r2SCAN gives Nb4Co3Ni3Cu2 (Pm) (+0.8% biaxial strain in the (001) plane) a density of states within about 0.4 eV of the Fermi level of 1.199 states/eV per atom, an energy relative to the unstrained cell of 2.101 meV/atom and a mean in-plane stress, positive in tension of 3.206 GPa.